According to DFT (LDA), CoCuRh4O8 (F-43m, cubic) has a net magnetic moment of 0.26 μB per atom.
According to DFT (LDA), the (100) surface of FeCoNi (I4mm) (4.9 Å film) has a net magnetic moment of 1.69 μB per atom.
At the DFT (PBE) level, the Fe2PtPd(110) surface (Pmmm, orthorhombic) (film thickness 8.7 Å) shows a net magnetic moment of 1.67 μB per atom.
At the DFT (LDA) level, Mn2Fe3Co3 (R-3m) shows a net magnetic moment of 2.03 μB per atom.
At the DFT (PBEsol) level, chromium tantalate (Pmn2_1, orthorhombic) shows a net magnetic moment of 0.50 μB per atom.
At the rev-vdW-DF2 level, an isolated sheet of CoMoS2Se2 (Cm, monoclinic) (1L) shows a net magnetic moment of 0.15 μB per atom.
According to DFT (PBE), the (001) surface of CoFe (Imma) (15.9 Å film) has a net magnetic moment of 2.19 μB per atom.
According to DFT (PBE), the (100) surface of Cu2Sb-type MnAlGe (P4/nmm) (7.7 Å film) has a net magnetic moment of 0.79 μB per atom.
At the DFT (PBEsol) level, TaMn2Al (Fm-3m, cubic) shows a net magnetic moment of 0.50 μB per atom.
According to DFT (PBEsol), the orthorhombic YMO(100) surface (Pnma, orthorhombic) (film thickness 8.4 Å) has a net magnetic moment of 0.80 μB per atom.
According to DFT (PBE), the (11-20) surface of CoAg (P-6m2) (9.3 Å film) has a net magnetic moment of 0.88 μB per atom.
At the optB88-vdW level, VPtSe2Te2 (Cm, monoclinic) shows a net magnetic moment of 0.16 μB per atom.
According to DFT (r2SCAN), the TiNbO4(010) surface (Pnc2, orthorhombic) (film thickness 7.0 Å) has a net magnetic moment of 0.16 μB per atom.
According to DFT (r2SCAN), the MnRhP4(110) surface (P2/m, monoclinic) (film thickness 9.7 Å) has a net magnetic moment of 0.32 μB per atom.
According to DFT (LDA), the orthorhombic yttrium chromite(001) surface (film thickness 5.2 Å) (remark: not the ground state) has a net magnetic moment of 0.60 μB per atom.
According to DFT (PBE), the alpha-iron(001) surface (film thickness 8.5 Å) has a net magnetic moment of 2.64 μB per atom.